First-principles data

According to HSE06 on r2SCAN geometries, an O atom (bonded to 4 In; 3.18 Å from the defect) at an O vacancy with one H 2.1 Å away (charge -1; as H on metal; the missing O was bonded to 3 In and 1 Zn; the metals nearest to the vacant site are In at 1.6 Å, In at 1.8 Å, Zn at 2.4 Å, In at 2.8 Å and In at 3.5 Å) in amorphous In-Ga-Zn oxide (In:Ga:Zn = 10:1:1) (remark: such values missed their lab check; a learned potential made the glass; it may ionize in a larger cell; metals trap two of the electrons, and in HSE06 such forms are almost never as stable as charge +1; the sign means little, as η is near 1) has a ¹⁷O quadrupolar coupling constant C_Q of 1.19 MHz.
According to DD-PBE0 on HSE06 geometries, interstitial O neighboring a La-for-Al substitution in corundum (Al<sub>2</sub>O<sub>3</sub>) (charge -1, spin 1/2, about C1 symmetry, nucleus: O with 3 Al at 1.80 to 1.99 Å and 1 O at 1.87 Å, part of the defect, 1.87 Å from the atom with the most spin) (remark: this charge is never the stable one) has an isotropic hyperfine interaction with the oxygen-17 nucleus of -72.4 MHz, an anisotropic ¹⁷O hyperfine coupling constant b (A∥ = a + 2b) of -78.9 MHz, a ¹⁷O quadrupolar coupling constant C<sub>Q</sub> of -4.80 MHz and a spin-up minus spin-down electron count in the atom's Voronoi cell of 0.444 electrons.
At the HSE06 level, a silicon–oxygen divacancy in α-quartz SiO<sub>2</sub> (space group P3<sub>2</sub>21) (lowest-energy configuration for each charge state) (remark: the supercell may bias an open shell's anisotropy; depends on the cell's size; not checked against measurements) shows a formation energy relative to the unstrained crystal at -1.5% hydrostatic volume strain, charge -1, Fermi energy at the valence band edge of -66 meV, a formation energy relative to the unstrained crystal at +1.5% hydrostatic volume strain, charge -1, Fermi energy at the valence band edge of 71 meV, a strain-induced shift in formation energy for the lowest-energy defect orientation, uniaxial stress along [100], -1% strain, q = -1, E<sub>F</sub> = E<sub>VBM</sub> of -65 meV and a strain-induced shift in formation energy for the lowest-energy defect orientation, uniaxial stress along [100], +1% strain, q = -1, E<sub>F</sub> = E<sub>VBM</sub> of -106 meV.
According to RPBE//r2SCAN+rVV10, the reaction Ti* + 4 F* + 4 Ga(NMe2)3(g) → Ti vacancy + Ti(NMe2)4(g) + 4 GaF(NMe2)2(g) at a top Ti atom (originally bonded to 4 O and 2 F) on fluorinated anatase TiO2(101), with 10.3 F per nm² (1.16 nm² cell) (remark: r2SCAN+rVV10 missed its lab check on which materials etch) has a total reaction energy per atom removed of 2.17 eV.
According to binary-encounter-Bethe (BEB) theory on G0W0 levels//ωB97X-D3(BJ), gaseous CrO2(OH) (name: hydroxodioxochromium) (remark: not checked against measurements) has a total electron-impact ionization cross section at 12 eV of 0.0346 Å², a total electron-impact ionization cross section at 15 eV of 0.606 Å², a total electron-impact ionization cross section at 20 eV of 2.24 Å², a total electron-impact ionization cross section at 30 eV of 4.67 Å², a total electron-impact ionization cross section at 50 eV of 7.13 Å² and a total electron-impact ionization cross section at 70 eV of 8.04 Å².
At the rev-vdW-DF2 level, the reaction Si3H8* → SiH3SiHSiH3* + H* on Si-terminated PtSi(011) (axes b < a < c) precovered with 3.8 CH3 per nm² (in-plane cell area 1.58 nm²) shows a breaking Si-H bond distance at the TS of 1.64 Å, a magnitude of the TS imaginary frequency with the slab atoms held fixed of 202 cm-1, a net Bader charge of the adsorbate at the transition state of -0.21 e and a change in forward activation energy on including zero-point energy of -0.07 eV.
According to r2SCAN, vacant O site near the boundary between non-crystalline La<sub>2</sub>O<sub>3</sub> and non-crystalline SiO<sub>2</sub> (4-coordinated site (all La) in amorphous La<sub>2</sub>O<sub>3</sub>, 2.2 Å away from interface 2) (remark: one site in one model; shallow levels aren't counted; a lower structure may be missing) has a lowest-formation-energy charge state with the Fermi level at the valence band edge of amorphous La<sub>2</sub>O<sub>3</sub> of 2 e and a stable charge state at the CBM of amorphous La<sub>2</sub>O<sub>3</sub> of 0.00 e.
According to r2SCAN, the F-43m ZnSe host with indium incorporated at 1.56% of the zinc lattice positions (3.4×10²⁰ cm⁻³) (periodically repeated neutral dopants, lattice constants fixed at the undoped r2SCAN values) (remark: the same calculation in HSE06 missed its lab check) has a SOC-induced change in the optical effective mass (undoped host, rigid-band approximation, same electron concentration) of 0.0 %.